Calculated properties

Task: estimate the r²SCAN on r²SCAN+rVV10 geometries result for the adsorbed product of the step ZrCp(NMe2)3 → Zr(C5H5)(NMe2)2* + NMe2* on clean (100)-oriented TiN surface (coverage 0.86 per nm²) (remark: the program warned about the relaxation's electronic state; the product may have lower forms).
Answer: post-adsorption work function φ 2.49 eV

Q: What does r²SCAN on r²SCAN+rVV10 geometries give for intact adsorbed OH on pristine tungsten (110) substrate (coverage 0.88 per nm²)?
A: The post-adsorption work function φ is 4.45 eV.

Task: estimate the r²SCAN on r²SCAN+rVV10 geometries result for intact adsorbed SiH2(NMe2)2 on O-precovered Ru(0001) (0.25 ML, hcp sites, 2×2) (coverage 0.99 per nm²) (remark: at best metastable, as a reacted form is lower; a bond of the surface opens).
Answer: post-adsorption work function φ 4.33 eV